Computed values

| crystal | case | functional | maximum harmonic frequency ω_max [cm-1] |
|---|---|---|---|
| aqueous [B(C2H4NO2)(C2H5NO2)(OH)2] | tetrahedral, singlet, ligand bound by 1 amine N and 1 carboxyl O, protonated at amine N; ligand, in any protonation state: glycinate | B3LYP-D4/C-PCM with no outer waters | 3825 |
| [Ce(O2)(H2O)7]2+ (solvent: water) | distorted tricapped trigonal prismatic, singlet, ligand bound by 2 O; ligand, in any protonation state: peroxide | B3LYP-D4/C-PCM with no outer waters | 3835 |
| [Zr(C2H5O2)(OH)(H2O)5]2+ (solvent: water) | distorted capped octahedral, singlet, ligand bound by 1 alcohol O, protonated at alcohol O; ligand, in any protonation state: ethylene glycol | B3LYP-D4/C-PCM with no outer waters | 3842 |
| [Au(C2H3O2)2]− in water | linear, singlet, ligand bound by 2 carboxyl O; ligand, in any protonation state: acetate | B3LYP-D4/C-PCM with no outer waters | 3164 |